Computed values

compound, space group, case, functional, remark, result
Ti-Mo-Ir-Cu compound Ti3Mo3IrCu, R3, -, r2SCAN, -, electrical resistivity at 300 K 92.2 uOhm cm
TiSi4C5, I-4, +3.6% equibiaxial strain in (001), MS0, -, strain energy 29.02 meV/atom; average of the two in-plane principal stresses (tension taken as positive) 11.46 GPa
CaWO4, P2/c, "+1.6% biaxial strain in the (100) plane, other dimensions held", r2SCAN, -, strain energy 4.703 meV/atom; average of the two in-plane principal stresses (tension taken as positive) 3.567 GPa
Al3GaN2P2, Cmm2, -, PBEsol, -, bulk modulus K 122 GPa
Cu2CdSnS2Se2, C2, -, HSE06, -, cell volume per atom 23.1 Å^3/atom
Rb4SeTe, R-3m, -, r2SCAN, -, conduction-band effective mass 0.32 m₀
AgPS, Pnma, -2.4% equibiaxial strain in (001), PBEsol+D3(BJ), doubtful: the gap is so narrow that the bands may be crossed or inverted, computed lowest direct band-gap energy E_dir 0.306 eV
Hg3ZnSTe3, R3m, -, r2SCAN, -, lowest Γ-point phonon frequency excluding acoustic modes (imaginary reported as negative) 15.00 1/cm
ordered Rb0.5Li0.5Br, R-3m, -, evGW0@r²SCAN, -, computed energy band gap 7.05 eV
Cs2AuCdI (cesium gold cadmium iodide), P4/nmm, 6 GPa, r2SCAN, doubtful, DOS within ~0.2 eV of EF 0.130 states/eV per atom
AuAsO4, C2/c, -, PBEsol, doubtful: it relaxed to a cell whose proportions differ from the given one's by over 8%, formation enthalpy -0.77 eV per atom
CaCo2As2, P-3m1, -, r2SCAN, -, lowest Γ-point phonon frequency excluding acoustic modes (imaginary reported as negative) 102.4 1/cm